{"formula": "CsInO2", "sg": "No. 166", "xc": "GGA-PBEsol", "heat of formation [eV/atom]": -1.5}